{"compound": "RbKNb2O6", "space_group": "P4/mmm", "method": "SevenNet-l3i5 (machine-learned potential)", "bulk modulus K [GPa]": 173}
{"compound": "C2GeSi5", "space_group": "#160", "method": "DFT (PBEsol)", "cell parameter a [angstrom]": 3.298, "length of lattice vector c [angstrom]": 36.58, "density [g cm⁻³]": 3.428, "mean distance to the closest neighbouring atom [angstrom]": 2.074}
{"compound": "SrZrSe3", "space_group": "P63/mmc", "system": "at 0.5 GPa", "method": "DFT (r2SCAN)", "volume change [%]": -1.181}
{"compound": "Bi2MgO6Sn", "space_group": "#8", "system": "at 7.5 GPa", "method": "DFT (PBE)", "volume per atom [Å³/atom]": 13.3}
{"compound": "CaMn2P2", "space_group": "#164", "system": "spins ferromagnetic", "method": "AM05", "remark": "doubtful: it includes the strain energy of another functional's geometry", "formation energy [eV per atom]": -0.69}
{"compound": "Co3Ni2Si10", "space_group": "#12", "method": "DFT (PBEsol)", "smallest first-neighbour distance of cobalt [angstrom]": 2.290, "distance from cobalt to the furthest atom in its first coordination sphere [angstrom]": 2.305}
{"compound": "As2Bi2Zn4Zr", "space_group": "#123", "method": "MACE-MPA-0 (machine-learned potential)", "remark": "without LO-TO splitting", "maximum zone-center phonon frequency (no LO-TO splitting) [1/cm]": 162}
{"compound": "InCu7O4", "space_group": "C2/m", "method": "MACE-MPA-0 (machine-learned potential)", "volume per atom [Å³/atom]": 14.4}